DFT results

[r²SCAN+rVV10] alpha-AlF3 (01-12), 6-fold coordinated site, reaction Al* + 3 F* + H(Me2amd)(g) → Al vacancy + AlF2(Me2amd)(g) + HF(g) (Me2amd = N,N'-dimethylacetamidinate) at a top Al atom (originally bonded to 6 F), surface area of 1.92 nm² per cell (remark: this method missed its lab check on which materials etch): ΔE_rxn per atom removed (overall reaction) = 5.35 eV
[optB88-vdW//rev-vdW-DF2] bond scission in adsorbed CH3CHCH yielding CH2CHCH* + H* on the Ni/Si termination of NiSi(010) (Miller indices for b < a < c) (remark: not checked against measurements): reaction energy for separately adsorbed reactants and products = -0.14 eV
[r2SCAN] the asymmetric 37° grain boundary (-3 1 5)/(7 -3 -8) in L10 TiAl (remark: without spin, though a magnetic state lies lower): maximum interstitial hole radius, hole centre to nearest atom centre = 2.32 Å
[r2SCAN] WC [P-6m2], structure type WC, compressive load ∥ [2-1-10], other σij = 0: compressive true stress σ_true at 12% compressive strain = 120.4 GPa, compressive true stress σ_true at 14% compressive strain = 149.9 GPa, compressive true stress σ_true at 16% compressive strain = 181.5 GPa, compressive true stress σ_true at 18% compressive strain = 207.6 GPa, compressive true stress σ_true at 20% compressive strain = 219.2 GPa
[RPBE//rev-vdW-DF2] reaction Ir(EtCp)(cod)* → Ir(cyclo[C(CHCH3)CHCHCHCH])(cod)* + H* on Ir(211), cod: 1,5-cyclooctadiene (remark: an adsorbate's ring lies on the surface, and has nearly left its metal): activation energy from the adsorbed reactant = 0.81 eV
[rev-vdW-DF2] Si substitutional at the S site of freestanding single-layer 1T-ZrS2 (remark: depends on the cell's size; a carrier spreads over the cell; a lower bound, as the guest's own compounds aren't counted; not checked against measurements): formation energy in charge state 0, Zr-rich conditions, with Si in equilibrium with diamond-structure Si = 1.64 eV, formation energy in charge state 0, S-rich conditions, with Si in equilibrium with diamond-structure Si = 3.99 eV
[harmonic transition-state theory on RPBE//rev-vdW-DF2] surface step MoBr4* + SiCl3* → MoBr3* + SiBrCl3* at Si-terminated MoSi2(10-11) in its hexagonal phase (remark: the surface itself rearranges): log10(kf/s⁻¹) at 200 °C, per site at unit coverages = -6.1, log10(kf/s⁻¹) at 300 °C, per site at unit coverages = -2.8, log10(kf/s⁻¹) at 400 °C, per site at unit coverages = -0.5, log10 of the backward rate constant in site⁻¹ s⁻¹ at 300 °C and unit coverages = -4.1
[harmonic transition-state theory on rev-vdW-DF2] reaction dmap* → CH3N(CH3)CH2C(CH3)O* + H* on Al-terminated NiAl(100), dmap: 1-dimethylamino-2-propoxide (remark: this method missed its lab check on barriers; the barrier may be too low, as DFT didn't follow the whole path): log10 of the forward rate constant in s⁻¹ at 200 °C = 5.2, log10 of the forward rate constant in s⁻¹ at 300 °C = 6.6, log10 of the forward rate constant in s⁻¹ at 400 °C = 7.6, log10 of the backward rate constant in site⁻¹ s⁻¹ at 300 °C and unit coverages = 2.8